Calculated properties

Task: estimate the PET-MAD-S 1.6 (machine-learned potential) result for HgAt2 in I-42d.
Answer: bulk modulus 11 GPa

Q: What does MACE-MPA-0 (machine-learned potential) give for Ta3Ti3In2 in I4mm?
A: The bulk modulus is 133 GPa.

Q: What does SOGGA give for intermetallic Sc3AuIn2 in P4/mmm?
A: The bulk modulus is 86 GPa.

Q: What does GGA-PBEsol give for intermetallic ZnLi7 in Fm-3m?
A: The bulk modulus is 18 GPa.